First-principles data

| crystal | system | method | remark | result |
|---|---|---|---|---|
| one Na atom on free-standing monolayer h-BN with a 21.8° tilt boundary of pentagons and heptagons, with B-B bonds | where it lands from above, in a periodic sheet of 96 atoms | r²SCAN+rVV10 | the cell has a second, opposite boundary | HOMO energy referenced to vacuum at the atom-bearing face -2.85 eV; LUMO level, with the atom-side vacuum level as zero -2.01 eV |
| O in place of one Ni atom in the top plane of the ferromagnetic Ni(111) surface | O relaxes off the site | RPBE on rescaled rev-vdW-DF2 geometries | the same calculation in rev-vdW-DF2 missed its lab check on pure metals; metastable, as the impurity lies lower away from the site | substitution energy with O referenced to gas-phase H<sub>2</sub>O minus H<sub>2</sub> and Ni to ferromagnetic bulk Ni 1.63 eV; energy change on moving the impurity to this site from an equivalent site 4.0 Å below the surface -1.73 eV |
| CH<sub>3</sub>OH adsorbate on Rh(111) | - | r²SCAN+rVV10//rev-vdW-DF2 | the same calculation in rev-vdW-DF2 missed its lab check; the slab's lower magnetic state isn't used | binding energy to the surface (negative if bound) -0.82 eV; E<sub>form</sub> (ref. CH<sub>4</sub>(g), H<sub>2</sub>O(g), H<sub>2</sub>(g)) 0.45 eV |
| tin-doped GaAs (F-43m) with a dopant concentration of 8.1×10²⁰ atoms/cm³ (3.7% of the gallium replaced) | periodic array of neutral dopants, at the undoped r2SCAN lattice, no spin-orbit coupling | TASK on r²SCAN geometries | not checked against measurements | calculated undoped host band gap 1.543 eV |
| amorphous In-Ga-Zn oxide (In:Ga:Zn = 5:1:3) | In atom (neighbours O at 2.11, 2.14, 2.15, 2.21 and 2.48 Å; nearest metal Zn at 3.04 Å; 2.09 Å from the defect) at an O vacancy (charge +1; the missing O was bonded to 3 In and 1 Zn; nearest metals Zn at 1.8 Å, In at 2.1 Å, In at 2.2 Å, In at 2.8 Å and Zn at 3.0 Å) | LAK on r²SCAN geometries | not checked against measurements; a learned potential made the glass; it may ionize in a larger cell; the isotropic part lacks core polarization; this form is never the stable one in HSE06 | A<sub>iso</sub>(¹¹⁵In) 1436 MHz; ¹¹⁵In hyperfine coupling tensor principal component (smallest in magnitude) 1395 MHz; principal value of A(¹¹⁵In) with the second-largest magnitude 1397 MHz; strongest principal hyperfine coupling to the indium-115 nucleus 1516 MHz |
| the 180° domain wall on (11-20) in wurtzite Zn0.917Ca0.083O | the armchair inversion boundary, one random arrangement of 240 sites | r²SCAN+rVV10 | - | average zinc bond length within a domain 1.972 angstrom; average calcium bond length within a domain 2.195 angstrom; average length of the bonds formed by Zn at the domain boundary 1.971 angstrom; average length of the bonds formed by Ca at the domain boundary 2.221 angstrom |
| H-capped silicon (100)-(2×1) surface, one H on each atom of the dimers | reaction Si-H* + MoCp2H2 → Si-MoH2(C5H5)* + CpH (MoCp2H2 = bis(cyclopentadienyl)dihydridomolybdenum), 1.18 nm² cell | rev-vdW-DF2//r²SCAN+rVV10 | r2SCAN+rVV10 missed its lab check on barriers; a higher saddle may lie on the way; a lower path may exist | E<sub>a</sub> from the adsorbed state 1.42 eV; E<sub>TS</sub> relative to the separated reactants 0.94 eV |
| amorphous HfO<sub>2</sub> surface bearing 6.7 OH groups per nm² | reaction AsH3 → AsH2* + H*, 1.19 nm² cell | r²SCAN+rVV10 | not checked against measurements; one patch of a glass that a learned potential made | ΔE, separated reactants → adsorbed products 1.36 eV |